[PBEsol] ordered Hf0.5Ti0.5Ge(010) surface (Amm2), 5.7 Å film: surface energy = 1.80 J/m2
[r2SCAN+rVV10] MoO2(001) surface (Fd-3m), 4.1 Å film (remark: doubtful: it includes the strain energy of another functional's geometry): surface energy = 0.56 J/m2
[r2SCAN] CoWP (Pnma), (001) surface, 13.4 Å film (remark: doubtful: it includes the strain energy of another functional's geometry): surface energy = 2.56 J/m2
[EAM (force field)] AuCoZr4(100) surface (I422), 6.7 Å film: surface energy = 1.33 J/m2
[r2SCAN] AlTi(11-20) surface (P-6m2), 8.5 Å film (remark: doubtful: it includes the strain energy of another functional's geometry): surface energy = 1.60 J/m2
[PBE] CuTi(100) surface (Pnma), 7.8 Å film: surface energy = 1.77 J/m2
[AM05] VTiSi4(010) surface (Amm2), 7.0 Å film (remark: doubtful: it includes the strain energy of another functional's geometry): surface energy = 2.10 J/m2
[PBEsol] NiRu2IrGe2(001) surface (P-4m2), 12.5 Å film (remark: doubtful: it includes the strain energy of another functional's geometry): surface energy = 1.79 J/m2
[PET-OMat-S (machine-learned potential)] ordered NiGe0.5Si0.5(001) surface (P2_1/m), 5.8 Å film: surface energy = 1.21 J/m2
[PBEsol] ordered TaAs0.5P0.5(100) surface (Imm2), 6.7 Å film: surface energy = 2.67 J/m2
[PET-MAD-S 1.6 (machine-learned potential)] SrPtSi (P213), (001) surface, 6.5 Å film: surface energy = 1.16 J/m2
[r2SCAN] NiAs-type VP(11-20) surface, 11.0 Å film (remark: doubtful: it includes the strain energy of another functional's geometry): surface energy = 2.02 J/m2
[PET-OMAD-S (machine-learned potential)] SnSe2(001) surface (Fd-3m), 11.1 Å film: surface energy = 0.31 J/m2
[MACE-MPA-0 (machine-learned potential)] CoMoTa2(110) surface (Fm-3m), 4.5 Å film: surface energy = 2.29 J/m2
[r2SCAN] Ga2NP (R3m), (11-20) surface, 3.5 Å film: surface energy = 0.47 J/m2
[rSCAN] ZnHgSSe(11-20) surface (P3m1), 10.1 Å film (remark: doubtful: it includes the strain energy of another functional's geometry): surface energy = 0.20 J/m2
[r2SCAN] ordered InBr0.5I0.5(110) surface (Amm2), 9.8 Å film (remark: doubtful: it includes the strain energy of another functional's geometry): surface energy = 0.10 J/m2
[PET-OMat-S (machine-learned potential)] Co2RhAl(110) surface (Pmmm), 8.4 Å film: surface energy = 1.56 J/m2
[r2SCAN] Bi2O2Se(100) surface (I4/mmm), 7.7 Å film (remark: doubtful: it includes the strain energy of another functional's geometry): surface energy = 0.52 J/m2
[EAM (force field)] NiCu5 (P2/m), (001) surface, 6.2 Å film: surface energy = 1.46 J/m2
[LDA] wurtzite ZnS(11-20) surface (P6_3mc), 11.3 Å film (remark: doubtful: it includes the strain energy of another functional's geometry): surface energy = 0.60 J/m2
[PBEsol] In (I4/mmm), (101) surface, 13.8 Å film (remark: doubtful: it includes the strain energy of another functional's geometry): surface energy = 0.46 J/m2; vs experiment: In (I4/mmm): mean surface energy 0.63 J/m² (generally measured just below melting point)
[PBE+D3(BJ)] Zn2CdS2Se(11-20) surface (P3m1), 5.9 Å film (remark: doubtful: it includes the strain energy of another functional's geometry): surface energy = 0.53 J/m2
[PBE] InYN2(001) surface (I4_1/amd), 9.4 Å film: surface energy = 0.96 J/m2